First-principles data

hybrid DFT (HSE06) gives Sc_Hf-V_O in ordered Hf₀.₅Zr₀.₅O₂ [Pc, no. 7] (polar orthorhombic phase, Hf and Zr in alternate (001) planes, charge 0, spin 1/2, on the O site with 2 Hf and 1 Zr at a mean 2.11 Å, about C1 symmetry, nucleus: O with 2 Zr at 2.05 to 2.16 Å and 1 Hf at 2.10 Å, 4.84 Å from the atom with the most spin) a smallest-magnitude principal value of the ¹⁷O hyperfine tensor of -5.86 MHz, an intermediate-magnitude principal value of the ¹⁷O hyperfine tensor of -5.96 MHz, a ¹⁷O principal hyperfine coupling constant (largest in magnitude) of -14.7 MHz and a core contribution to the ¹⁷O Fermi contact term of 2.12 MHz.